DFT results

Compound; Symmetry; Case; Functional; Calculated largest Eg near the Fermi energy [eV]; Calculated energy gap between occupied and unoccupied states [eV]; observed
CuAu-ordered Ga2SbAs; P-4m2; Zn substituting for Ga, 1 in 16; r2SCAN meta-GGA; 0.249; 0.000; undoped GaAs0.5Sb0.5 (alloy, F-43m): band gap 0.81 eV